DFT results

Task: estimate the MACE-MPA-0+D3(BJ) (machine-learned potential) result for PbMg₄SiO₈ (P3m1, no. 156).
Answer: elastic stiffness constant C44 38.57 GPa, νH 0.347, longitudinal acoustic velocity (polycrystalline average) 5.623 km/s, S-wave velocity of the polycrystalline material 2.723 km/s and elastic-constant Debye temperature TD 400.9 K

Q: What does r²SCAN give for KIBr2 (P63/mmc)?
A: The elastic stiffness constant C44 is -0.42 GPa.

Q: What does PET-OMat-S (machine-learned potential) give for Nb₃Co₂Mo₂ intermetallic (R3̄m, no. 166)?
A: The elastic stiffness constant C44 is 54.48 GPa, the νH is 0.352, the longitudinal acoustic velocity (polycrystalline average) is 5.261 km/s, the S-wave velocity of the polycrystalline material is 2.512 km/s and the elastic-constant Debye temperature TD is 337.4 K.

Q: What does MACE-MPA-0 (machine-learned potential) give for magnesium scandium tantalum oxide (Mg₂ScTaO₆) (R3, no. 146)?
A: The elastic stiffness constant C44 is 87.12 GPa, the νH is 0.267, the longitudinal acoustic velocity (polycrystalline average) is 7.098 km/s, the S-wave velocity of the polycrystalline material is 4.002 km/s and the elastic-constant Debye temperature TD is 589.8 K.